Task: estimate the r2SCAN+rVV10 result for the reaction Ga-O + NH3 → Ga-NH2 + H-O of one molecule with one Ga-O bond in InGaZnO₄ (amorphous) (one typical bond, r(Ga–O) = 1.84 Å, CN(attacked Ga) = 4 O, CN(leaving O) = 2 Ga + 1 Zn, θ at O = 115°, 122° relative to the bond) (remark: this method missed its lab check on reaction energies; a learned potential made the glass; other bonds change too; the search is unsure in glasses with a metal; the attacked bond doesn't fully break; includes a lasting rearrangement of the glass).
Answer: reaction energy ΔE referenced to the isolated molecule and the bare glass, negative if favorable 1.48 eV

Q: What does r2SCAN+rVV10 give for the removal of one surface atom as TiF4(g) on SrO-terminated (001) face of tetragonal SrTiO₃, bare to begin with, after each of 7.4 O per nm² is replaced by 2 F (1.21 nm² surface cell) (remark: not checked against measurements; a rebuilt layer, which a real surface needn't reach; an upper bound)?
A: The lowest-energy removal cost among the sites examined, any ligands taken off the surface is 5.62 eV.

Q: What does HSE06 ΔSCF give for an Al atom (bonded to 4 O at 1.75 to 1.78 Å; 2.2 Å from the defect's centre; 4.4 Å into the amorphous Al2O3 from the interface at the Ga face (0001) of Al0.25Ga0.75N) at interstitial H (charge +1; 4.9 Å into the amorphous Al2O3 from the interface at the N face (000-1) of Al0.25Ga0.75N) in a stack of Al₂O₃ on (0001)-oriented Al₀.₂₅Ga₀.₇₅N (remark: atoms' shifts narrowly missed their lab check; one small model of the interface; the glass has partly ordered; the frozen core made Al's shifts 12% off in test molecules; includes this model's interface dipole)?
A: The Al 2p BE shift (reference: mean line position inside defect-free Al₀.₂₅Ga₀.₇₅N) is 1.84 eV.

Task: estimate the HSE06 ΔSCF on r2SCAN+rVV10 geometries result for a C atom (in C2H2; bonded to H and C, and to Si of the surface) of reacted C2H2 (turned into C3H5 (with CH3 from the slab, on Si)) on silylated SiO₂ (α-cristobalite, (101) face) with 2.4 –OSi(CH₃)₃ and 2.4 residual OH per nm² (adsorbed at a surface density of 0.61 × 10¹⁴ per cm²) (remark: its lab check passed, but had no case like this; one of several forms of this termination; other products may be lower).
Answer: C 1s core-level binding energy (CLBE, from the surface's pre-adsorption vacuum level, aligned to one measured peak) 288.41 eV

Task: estimate the rev-vdW-DF2 result for CH3 adsorbed on Co/Si-terminated CoSi(100) precovered with 3.4 CO per nm² (1.17 nm² cell).
Answer: q_Bader(ads) -0.62 e, adsorbate-induced work function change -0.15 eV and highest harmonic wavenumber of the adsorbate 3041 cm-1

Q: What does HSE06 hybrid DFT give for Al on Hf's site next to W on Hf's site in monoclinic HfO2 in P21/c (charge -2, spin 3/2, about C1 symmetry)?
A: The spin population summed over all Al atoms is 0.00 electrons, the spin population summed over all Hf atoms is 0.10 electrons, the spin population summed over all O atoms is 0.62 electrons and the spin population summed over all W atoms is 2.27 electrons.

Task: estimate the rev-vdW-DF2 result for Rh(MeCp)(chd) adsorbed on Rh(111) precovered with 5.7 NH per nm² (1.57 nm² cell, chd: 1,3-cyclohexadiene).
Answer: q_Bader(ads) 0.01 e, adsorbate-induced work function change -0.14 eV and highest harmonic wavenumber of the adsorbate 3137 cm-1

Q: What does r2SCAN meta-GGA give for zb-ZnO with 4.17% S on the anion sublattice (unstrained Zn₄₈O₄₆S₂ supercell) (remark: not checked against measurements)?
A: The E − Ewz is 16.7 meV per formula unit.

Task: estimate the r2SCAN meta-GGA result for an O atom (bonded to 3 Ga; 2.81 Å from the defect) at an O vacancy (charge +2; the missing O was bonded to 3 Ga; nearest metals Ga at 1.9 Å, Ga at 2.2 Å, Ga at 2.3 Å, Ga at 3.0 Å and Ga at 3.5 Å) in a-Ga-Zn-O (cation ratio Ga:Zn = 5:1) (remark: such values missed their lab check; a learned potential made the glass).
Answer: ¹⁷O quadrupolar coupling constant C_Q 4.48 MHz and asymmetry ηQ of the quadrupole coupling tensor 0.60

Q: What does r2SCAN ΔSCF on r2SCAN+rVV10 geometries give for a C atom (bonded to H, O and 2 C) of intact adsorbed iPrOH on bare InP(110) (coverage 0.68 per nm²) (remark: its lab check passed, but had no case like this)?
A: The C 1s core-level binding energy (CLBE, from the surface's pre-adsorption vacuum level, aligned to one measured peak) is 291.83 eV.

Q: What does optB88-vdW//rev-vdW-DF2 give for the step (CH₃)₂NNH₂* + O* → CH₃N(CH₂)NH₂* + OH* on Ru(0001) with a preadsorbed O coverage of 9.8 nm⁻² (surface cell area 1.02 nm²) (remark: the same calculation in rev-vdW-DF2 missed its lab check on clean surfaces' barriers)?
A: The activation energy Ea (reference: reactants adsorbed separately) is 1.23 eV and the change in apparent activation energy relative to the clean surface, both measured from the gas phase is 0.46 eV.

Q: What does harmonic transition-state theory on rev-vdW-DF2 give for the reaction MoF5* → MoF4* + F* on Mo(110) precovered with 10.7 CO per nm² (1.12 nm² cell) (remark: this method missed its lab check on clean surfaces' barriers; may be too fast, as any rise to the separated fragments isn't counted)?
A: The log10 of the forward rate coefficient in s⁻¹ at 200 °C is 9.5, the log10 of the forward rate coefficient in s⁻¹ at 300 °C is 10.0 and the log10 of the forward rate coefficient in s⁻¹ at 400 °C is 10.3.

Task: estimate the r2SCAN meta-GGA result for an O atom (bonded to 4 Zn at 1.90 to 2.06 Å) in a-Ga-Zn-O (cation ratio Ga:Zn = 1:5) (pristine structure from quench run 5) (remark: such values missed their lab check; a learned potential made the glass).
Answer: ¹⁷O quadrupolar coupling constant C_Q 2.95 MHz and asymmetry ηQ of the quadrupole coupling tensor 0.44

Q: What does r2SCAN meta-GGA give for the Mn_Cu-C_i pair in copper dialuminide in I4/mcm (θ structure, 96-site cell, d = 5.69 Å, no host atom neighbouring both, C with 4 Al neighbours)?
A: The V_rel(pair) − ΣV_rel(isolated defects) is 0.1 Å³, the maximum displacement d_max of the host atoms is 0.17 angstrom, the QTAIM atomic charge q(Mn) is -1.90 e, the minimum Mn-Cu distance is 2.40 angstrom, the distance of the manganese atom from its nominal lattice position is 0.04 angstrom and the QTAIM atomic charge q(C) is -2.63 e.

Task: estimate the RPBE result for diffusion of the pair of substitutional W and a vacancy on Ti sites along the (011) twin boundary in C54 TiSi2 (cell setting with a < b < c) (remark: not checked against measurements).
Answer: segregation energy of the defect from the TiSi₂ lattice interior (negative = trapped at the boundary) -0.31 eV

Task: estimate the RPBE result for a single Ni adatom at a type-A step edge (square microfacet) of Ir(111) (remark: the same calculation in r2SCAN+rVV10 missed its lab check on barriers; functionals disagree on its spin).
Answer: activation energy for adatom hopping on the upper terrace 0.186 eV, Ea for hopping along the step foot 0.753 eV, activation energy for hopping down over the step edge, starting at the upper edge 0.347 eV, Ehrlich–Schwoebel barrier for hopping (step-descent saddle energy minus terrace saddle energy) 0.040 eV, Eex for descent of the step (from the upper edge) 0.976 eV and Ehrlich-Schwoebel (ES) barrier, exchange mechanism, as descent saddle minus terrace saddle 0.668 eV

Q: What does PBE0-D3(BJ)//ωB97X-D3(BJ) give for the gas-phase dissociation Te(NH2)(OtBu) → Te(NH2) + OtBu (remark: not checked against measurements)?
A: The bond dissociation energy D_0 is 2.26 eV.

Task: estimate the r2SCAN meta-GGA result for O at an interstitial site in amorphous In-Ga-Zn oxide (In:Ga:Zn = 4:1:1 at. ratio) (at a site where it rests at charge 0 as a peroxide ion, with O bonded to In at 2.32 Å, In at 2.35 Å, Zn at 2.49 Å, and O bonded to In at 2.24 Å, In at 2.27 Å, In at 2.62 Å) (remark: a learned potential made the glass; not checked against measurements, and a related check on crystals missed; a single hole may be bound too weakly; one site in one model; includes a lasting rearrangement of the glass).
Answer: charge-state transition level (-1/-2) under the CBM 0.73 eV and charge-state transition level (-1/-2) referenced to the VBM 0.55 eV

Q: What does BEEF-vdW on rev-vdW-DF2 geometries give for an ordered monolayer of the carboxylic acid C7HF5O2 (R-COOH → RCOO* + ½ H2, R = pentafluorophenyl) on clean Ta(110) (4.35 molecules/nm², 2 per cell) (remark: not checked against measurements)?
A: The work function of the surface without the monolayer is 5.01 eV.

Q: What does HSE06 + one-dimensional multiphonon theory give for a substitutional nitrogen impurity at the oxygen site in cubic scandium oxide in Ia3̄ (μ_tot(q = +1) = 0 μB, μ_tot(q = 0) = 1 μB) (remark: a lower electronic state was found; the carrier changes its orbital on the way; one vibration describes it poorly; near or past the s-wave limit, so it only shows fast capture; such values missed their lab check badly, and real capture can be far faster)?
A: The direct non-radiative multiphonon capture cross-section for holes at 300 K, defect initially in charge state 0 is 6.1e-15 cm², the direct non-radiative multiphonon capture cross-section for holes at 150 K, defect initially in charge state 0 is 6.1e-15 cm², the direct non-radiative multiphonon capture cross-section for holes at 450 K, defect initially in charge state 0 is 6.8e-15 cm², the direct multiphonon hole capture coefficient at 300 K for the defect in charge state 0 is 2.7e-08 cm³/s and the thermal activation energy of σp near 300 K, hole capture by the defect in charge state 0 is 0.01 eV.

Q: What does r2SCAN+rVV10 give for the reaction N-H* + SiH3Me → N-SiH2Me* + H2 (first ligand exchange) on β-Si₃N₄(0001) surface with 6.0 NH₂/nm² and 6.0 NH/nm² (1.50 nm² supercell)?
A: The newly formed Si–N bond distance in the final state is 1.71 angstrom.

Q: What does r2SCAN+rVV10 give for HBr-adsorbed GaN(101̄0) (surface density 6.1 HBr nm⁻², no preadsorbed species) (0.99 nm² surface cell)?
A: The avg. Bader partial charge prior to modification, surface N binding 1 added H is -1.59 e, the mean atoms-in-molecules (AIM) Bader charge after the modification for surface N having 1 added H in its coordination shell is -1.52 e, the mean N–Ga back-bond length before modification, for back bonds that stay intact, surface N bonded to 1 of the added H is 1.858 angstrom and the post-modification average N–Ga back-bond distance (unbroken bonds) at surface N sites with 1 added H is 1.934 angstrom.

Q: What does DFT-LDA give for Y,Cl-codoped monoclinic ZrO₂ (P21/c) with Y on 6.25% of cation sites and Cl on 3.12% of anion sites (fully relaxed Zr₃₀Y₂O₆₂Cl₂ supercell, one special quasi-random structure) (remark: not checked against measurements)?
A: The orientationally averaged ε∞ is 5.33.

Q: What does r2SCAN+rVV10 give for the reaction Li* + DME(g) → Li(DME)* (DME = 1,2-dimethoxyethane) at a top Li atom (originally bonded to 5 F) on (100) LiF surface (1.18 nm² surface cell) (remark: not checked against measurements)?
A: The reaction energy of ligand uptake is -0.68 eV.

Task: estimate the HSE06-D3(BJ)//r2SCAN+rVV10 result for the reaction Ni* + 2 Cl* + 2 H(Me2amd)(g) → Ni(Me2amd)2(g) + 2 HCl(g) (Me2amd = N,N'-dimethylacetamidinate) at the added Ni atom (originally bonded to 4 Cl) on NiCl2(10-14) with one added NiCl2 unit (1.44 nm² cell) (remark: r2SCAN+rVV10 missed its lab check on which materials etch).
Answer: overall reaction energy per atom removed 2.05 eV

Q: What does HSE06 hybrid DFT give for Al on Si's site next to Al on Si's site in 4H-SiC in P63mc (4H polytype, charge -1, spin 1/2, on the hexagonal site of Si and the hexagonal site of Si, about Cs symmetry, nucleus: C with 4 Si at 1.87 to 1.89 Å, 2.99 Å from the atom with the most spin, mean of 2 alike)?
A: The ¹³C hyperfine A-tensor eigenvalue closest to zero is -0.64 MHz, the A(¹³C) principal value (second largest in magnitude) is -1.20 MHz, the largest-magnitude principal component of the carbon-13 HFC tensor is 6.62 MHz and the part of the ¹³C hyperfine constant a_iso due to core-electron spin polarization is -2.74 MHz.

Task: estimate the HSE06 hybrid DFT result for interstitial hydrogen neighboring a substitutional zinc impurity at the aluminum site in w-aluminum nitride (charge -1, spin 1/2, about Cs symmetry, nucleus: N with 3 Al at 1.84 to 1.88 Å, 1 Zn at 2.04 Å and 1 H at 2.07 Å, 2.07 Å from the atom with the most spin, mean of 2 alike) (remark: this charge is never the stable one; the sign means little, as η is near 1).
Answer: CQ(¹⁴N) 0.41 MHz and asymmetry of the EFG tensor 0.95

Q: What does DD-RSH-CAM give for a substitutional bromine impurity at the oxygen site in α-molybdenum trioxide (Wyckoff position 4c, coordinated by 1 Mo at an average distance of 1.67 Å) (remark: a lower state may be missing; the carriers may be the host's own; a charge may not be stable; this method missed its lab check on levels)?
A: The emission FWHM at 300 K for hole capture in charge state 0 is 0.59 eV.

Task: estimate the r2SCAN+rVV10 result for rock salt-type GaN:Ca,Sn (8.33% Ca, 8.33% Sn, relative to all cations) (fully relaxed Ga₄₀Ca₄Sn₄N₄₈ supercell, one special quasi-random structure).
Answer: mean Bader charge on Ga atoms 1.71 e, mean Bader charge on Sn atoms 2.19 e, mean Bader charge on Ca atoms 1.45 e and mean Bader charge on N atoms -1.73 e

Q: What does transition-state theory on rev-vdW-DF2 with r2SCAN+rVV10's prefactor give for a single Au adatom on Cl-terminated Si(111) (one Cl per surface Si atom) (remark: the same calculation in r2SCAN+rVV10 missed its lab check on barriers; the adatom is metastable, as it's lower once it enters or rearranges the surface)?
A: The hopping rate per path in the easiest direction at 25 °C is 7.5e+07 s⁻¹, the hopping rate per path in the easiest direction at 100 °C is 4.9e+08 s⁻¹, the hopping rate per path in the easiest direction at 250 °C is 4.1e+09 s⁻¹ and the hopping rate per path in the easiest direction at 400 °C is 1.3e+10 s⁻¹.

Task: estimate the r2SCAN meta-GGA result for an isolated [001] wire in vacuum, 0.77 nm in diameter, of Al₃Hf in I4/mmm (D0₂₂ structure, 24 atoms per repeat, Al₁₈Hf₆) (remark: partly reconstructed from the ideal cut; magnetic here, unlike the bulk, perhaps spuriously; functionals differ widely on its moments; its moments gain little, and may vanish with more k-points).
Answer: largest local magnetic moment on any atom 0.14 μ_B, lowest signed atom-resolved magnetic moment (positive along the largest moment) 0.00 μ_B and net magnetic moment per 24-atom cell (sum of atomic moments) 0.52 μ_B

Q: What does r2SCAN on HSE06 geometries give for a native oxygen interstitial neighboring a substitutional silicon impurity at the hafnium site in HZO in Pc (polar orthorhombic phase, Hf and Zr in alternate (001) planes, charge +1, spin 1/2, about C1 symmetry, nucleus: Si with 6 O at 1.73 to 1.88 Å, part of the defect, 1.83 Å from the atom with the most spin) (remark: this charge is never the stable one; the isotropic part lacks core polarization)?
A: The isotropic part of the ²⁹Si hyperfine tensor is 17.3 MHz and the anisotropic part b of the silicon-29 hyperfine interaction (where A∥ = a + 2b) is -0.43 MHz.